DFT results

matlockite-type SrFBr in P4/nmm, (100) surface, 4.2 Å film by GGA-PBEsol → surface energy 0.25 J/m2
Sc4InN5 in Immm, (010) surface, 9.0 Å film by r²SCAN → surface energy 1.25 J/m2
Ag2NiSn in P4/nmm, (100) surface, 8.3 Å film by r²SCAN (remark: doubtful: it includes the strain energy of another functional's geometry) → surface energy 0.96 J/m2
orthorhombic LiSi2N3 in Cmc2_1, No. 36, (110) slab, 4.6-Å-thick slab by GGA-PBEsol (remark: doubtful: it includes the strain energy of another functional's geometry) → surface energy 1.76 J/m2
sphalerite (ZnS), (110) slab, 13.3-Å-thick slab by Stillinger-Weber (force field) → surface energy 1.19 J/m2
tetragonal intermetallic RuFe2Ni in P4/mmm, No. 123, (110) slab, 8.4-Å-thick slab by DFT-LDA (remark: doubtful: it includes the strain energy of another functional's geometry) → surface energy 2.57 J/m2
orthorhombic CoNi2Si6 (cobalt nickel silicide) in Immm, No. 71, (100) slab, 3.8-Å-thick slab by DFT-LDA (remark: doubtful: it includes the strain energy of another functional's geometry) → surface energy 1.82 J/m2
Hg2ZnTe3 in Imm2, (010) surface, 20.6 Å film by PET-OMat-S (machine-learned potential) → surface energy 0.10 J/m2
WRuO4 in Cmmm, (100) surface, 13.6 Å film by PW91 (remark: doubtful: it includes the strain energy of another functional's geometry) → surface energy 1.23 J/m2
vacancy-ordered double perovskite Cs2SnCl6 in Fm-3m, No. 225, (110) slab, 14.6-Å-thick slab by r²SCAN → surface energy 0.12 J/m2
monoclinic PtNiGe2 (platinum nickel germanide) in P2_1/m, No. 11, (010) slab, 5.4-Å-thick slab by SevenNet-0 (machine-learned potential) → surface energy 1.00 J/m2
rhombohedral Ti3NbCN3 in R3m, No. 160, (11-20) slab, 7.6-Å-thick slab by GGA-PBEsol → surface energy 3.10 J/m2
tetragonal MgNb2O6 (magnesium niobium oxide) in P-42_1m, No. 113, (100) slab, 4.8-Å-thick slab by GGA-PBEsol (remark: doubtful: it includes the strain energy of another functional's geometry) → surface energy 0.96 J/m2
orthorhombic intermetallic MoNi3 in Pmmn, No. 59, (100) slab, 6.2-Å-thick slab by GGA-PBE (remark: doubtful: it includes the strain energy of another functional's geometry) → surface energy 2.24 J/m2
B2 BeCo, (110) slab, 7.3-Å-thick slab by rSCAN (remark: doubtful: it includes the strain energy of another functional's geometry) → surface energy 2.69 J/m2
hcp Ni in P6_3/mmc, No. 194, (10-10) slab, 10.6-Å-thick slab by PET-OMat-S (machine-learned potential) → surface energy 2.06 J/m2 [observed: Ni (Fm-3m): mean surface energy 1.82 J/m²]
Heusler Ni2MnSn, (110) slab, 4.3-Å-thick slab by MACE-MPA-0 (machine-learned potential) → surface energy 1.20 J/m2
tetragonal CeNi2SiGe in I4mm, No. 107, (100) slab, 4.1-Å-thick slab by PET-OMat-S (machine-learned potential) → surface energy 1.28 J/m2
FeSi-type PtGa, (001) slab, 7.5-Å-thick slab by GGA-PBEsol (remark: doubtful: it includes the strain energy of another functional's geometry) → surface energy 1.29 J/m2
trigonal In2PSb in P3m1, No. 156, (11-20) slab, 8.7-Å-thick slab by PET-OMAD-S (machine-learned potential) → surface energy 0.39 J/m2
O3-NaRhO2 in R-3m, No. 166, (11-20) slab, 9.4-Å-thick slab by GGA-PBEsol → surface energy 1.92 J/m2
CoPdGe2 in P21, (100) surface, 14.3 Å film by GGA-PBEsol → surface energy 1.16 J/m2
In3Ga2As5 in I-4m2, (100) surface, 4.3 Å film by GGA-PBE → surface energy 0.38 J/m2
cubic intermetallic Li2MgTl in Fm-3m, No. 225, (110) slab, 9.4-Å-thick slab by optB86b-vdW (remark: doubtful: it includes the strain energy of another functional's geometry) → surface energy 0.68 J/m2